Calculated properties

When C14H11Cl2NO (space group P-1) is calculated with r2SCAN+rVV10, the H–N nearest-neighbor distance is 1.01 Å, the C–H nearest-neighbor distance is 1.08 Å, the C–O nearest-neighbor distance is 1.23 Å, the C–N nearest-neighbor distance is 1.36 Å, the first-neighbor distance r(C–C) is 1.38 Å and the C–Cl nearest-neighbor distance is 1.73 Å.
We ran DFT-HSE06 on Li3FrS2 (space group C2/m) and found that its computed bandgap energy is 3.76 eV.
When CaPdF4 (space group P21/c) is calculated with DFT-r2SCAN, the E(VB) − E(VB−1) in the spin channel of the valence-band maximum is 0.05 eV.
We ran r2SCAN+rVV10 shifted to the HSE06 gap on B2S2O9 (space group C2) and found that its absorption threshold for vertical transitions at α = 1 μm⁻¹ is 9.67 eV, its computed optical absorption onset relative to Eg is 0.57 eV, its absorption threshold for vertical transitions at α = 10 μm⁻¹ is 10.23 eV, its direct optical absorption coefficient α at λ = 589 nm is 0.00 per μm and its ideal solar cell efficiency for a 0.5 μm thick absorber with direct absorption only is 0.0 %.
When Zn2Ru2La2C (space group C2/m) is calculated with DFT-r2SCAN, the unscreened intraband plasma energy is 3.37 eV, the minimum principal-axis bare plasma energy ħω_p,min is 2.56 eV, the lowest plasmon energy ħω_pl is 12.61 eV, the opaque-surface solar absorptance α_sol is 43 %, the VLT (10 nm film) is 22 % and the hyperbolic bandwidth is 0.00 eV.
When Ir5Ce (space group P6/mmm) is calculated with DFT-r2SCAN, the Im ε_inter at ħω = 0.5 eV is 148, the Im ε_inter at ħω = 0.75 eV is 90, the Im ε_inter at ħω = 1 eV is 87, the Im ε_inter at ħω = 1.25 eV is 66, the Im ε_inter at ħω = 1.5 eV is 44 and the Im ε_inter at ħω = 2 eV is 24.
When Y8AuGe3Te4 (space group R-3m) is calculated with r2SCAN+rVV10, the average Bader volume per Y atom is 16.6 Å^3, the average Bader volume per Au atom is 36.3 Å^3, the average Bader volume per Ge atom is 35.7 Å^3 and the average Bader volume per Te atom is 40.4 Å^3.
We ran DFT-r2SCAN on InAuLa (space group P-62m) and found that its average Bader charge of La is 1.51 e, its average Bader charge of Au is -1.46 e and its average Bader charge of In is -0.05 e.
We ran DFT-r2SCAN on InBi2Na3S6 (space group C2/m) and found that its electron effective mass m* is 0.54 m₀.
When CoBiSe2 (space group R-3m) is calculated with DFT-r2SCAN (remark: metallic, and in good metals electrons carry most of the heat), the K/G is 3.08, the speed of longitudinal sound waves is 3.76 km/s, the S-wave velocity VS is 1.79 km/s, the average speed of sound is 2.01 km/s, the TD is 212 K and the κL,min is 0.51 W/m-K.
When Ru2TbSi2 (space group I4/mmm) is calculated with DFT-r2SCAN, the absorption cross section per unit volume of a small sphere in water from 400 to 700 nm is 18 μm²/μm³ and the absorption cross section per unit volume of a small sphere in water from 700 to 1350 nm is 8.4 μm²/μm³.
We ran DFT-r2SCAN on Ta2Ni3Al (space group P63/mmc) and found that its avg. Im ε_inter for λ from 800 to 2500 nm is 47.